First-principles data

When KCuS [P63/mmc] is calculated with HSE, the D$_{calc}$ is 3.390 g/cm^3, the ⟨d$_{NN}$⟩ is 2.646 Å, the a-axis length is 4.004 Å, the length of lattice vector c is 9.503 Å and the average nearest-neighbor distance at the 3-coordinate Cu site is 2.312 Å. When Ir$_{2}$AgAuSn$_{8}$ [I4/mmm, tetragonal] (sheared by +2.25% between the [001] and [100] axes) is calculated with GGA-PBEsol, the lowest Γ-point phonon frequency excluding acoustic modes (imaginary reported as negative) is 57.14 cm^-1. We ran LDA on Sn$_{7}$C [Pm, monoclinic] (sheared by +5.4% between the [001] and [010] axes) and found that its density of states within about 0.2 eV of the Fermi energy is 0.259 states/eV per atom, its elastic strain energy is 6.921 meV/atom and its shear stress σ$_{s}$ is 1.431 GPa. We ran r²SCAN on Be$_{3}$Cd$_{2}$Zn$_{2}$S$_{7}$ [R3m, rhombohedral] and found that its volume per atom is 18.8 Å3/atom. When CuPdIn [C2/m, monoclinic] is calculated with HSE, the density of states within about 0.2 eV of the Fermi energy is 0.309 states/eV per atom. We ran PET-OMAD-S (machine-learned potential) on niobium trialuminide (NbAl$_{3}$) [P4/mmm, tetragonal] and found that its bulk modulus B$_{0}$ is 105 GPa. We ran rev-vdW-DF2 on HfZrPtSe6 [P3m1] (remark: without LO-TO splitting) and found that its top zone-centre optical mode is 257 cm^-1. When Nb$_{3}$CoIr$_{2}$Al$_{6}$ [Cmmm, orthorhombic] is calculated with r²SCAN, the D$_{calc}$ is 8.326 g/cm^3, the ⟨d$_{NN}$⟩ is 2.594 Å, the a-axis length is 4.108 Å, the lattice parameter b is 12.32 Å, the length of lattice vector c is 6.965 Å and the average distance from Nb to its 12 nearest neighbors is 2.876 Å. When Pb5S4Se [C2/m] is calculated with GGA-PBEsol, the volume per atom is 26.2 Å3/atom. When RbAgAlF$_{6}$ [C2, monoclinic] (in the unit cell of RbAgGaF$_{6}$) is calculated with r²SCAN, the lowest Γ-point phonon frequency excluding acoustic modes (imaginary reported as negative) is 27.11 cm^-1. When V$_{2}$Cr$_{3}$ [I4/mmm, tetragonal] (biaxially strained by -1% in the (110) plane) is calculated with LDA, the volume per atom is 11.3 Å3/atom. When Mg$_{4}$Ag$_{3}$PtSb$_{4}$ [P$\bar{4}$3m, cubic] is calculated with r²SCAN, the ΔE$_{f}$ is -0.41 eV/atom.